DFT results

[r²SCAN] Li₂Al in Cmcm: formation energy from the elements = -0.10 eV/atom
[PBEsol] MgCd₄O₅ in I4/m: electronic DOS in a window of about ±0.2 eV centered on the Fermi energy = 0.138 states/eV per atom
[HISS] Th3P4-type Sm₃S₄: net spin moment = 2.29 μ_B/atom
[LDA] Ca3In2O6 in I4/mmm: mean atomic volume = 13.9 Å³/atom
[PBEsol] VMo5Ge2 in P-4m2: formation energy from the elements = -0.27 eV/atom
[r²SCAN] Mg2Pt4B in Cmmm, -2% biaxial strain in the (001) plane: unit cell dimension a = 4.088 angstrom, b-axis lattice constant = 11.66 angstrom, unit cell dimension c = 4.270 angstrom, density = 13.70 g/cc, nearest-neighbor distance averaged over all atoms = 2.263 angstrom, minimum distance from Pt to its nearest neighbors = 2.044 angstrom
[r²SCAN] Mo₄Rh₈Co₃Ni in Cm, +1% biaxial strain in the (010) plane: electronic DOS in a window of about ±0.4 eV centered on the Fermi energy = 0.715 states/eV per atom, spin polarization ratio near the Fermi energy = -1.98 %, maximum local spin moment = 1.693 μ_B
[PBEsol+DMFT] Hf3VSe8 in R-3m: highest long-lived on-site d-electron moment in the paramagnetic (PM) phase = 1.276 μ_B, largest instantaneous d-shell magnetic moment = 2.068 μ_B, quasiparticle mass enhancement factor m*/m_b = 2.100
[PBEsol] Sb₂Ga₂NAs₃ in P3m1: mean atomic volume = 23.5 Å³/atom
[rSCAN] Nb2Mn in P-3m1: electronic DOS in a window of about ±0.2 eV centered on the Fermi energy = 0.729 states/eV per atom
[HSE06] chalcopyrite AgAlSe₂: computed direct gap E_g,dir = 2.324 eV, harmonic average of the effective mass of holes over crystal directions = 0.512 m_0 [observed: band gap 2.55 eV (chalcopyrite)]
[PBEsol] IrBiSe in P213, +1.6% uniaxial strain along [111]: conduction-band effective mass = 0.42 m_0